First-principles data

compound, symmetry, method, result
lanthanum iridium gallium antimonide (La₂Ir₄Ga₃Sb), #115, DFT-r2SCAN, number of electrons in occupied 5p states per Sb atom 3.1; mean energy of the filled antimony 5p states measured from the Fermi level -4.30 eV
Ca3RhP2, Pnma, DFT-r2SCAN, number of electrons in occupied 4d states per Rh atom 8.7; mean energy of the filled rhodium 4d states measured from the Fermi level -2.39 eV; number of electrons in occupied 3p states per P atom 4.6; mean energy of the filled phosphorus 3p states measured from the Fermi level -2.81 eV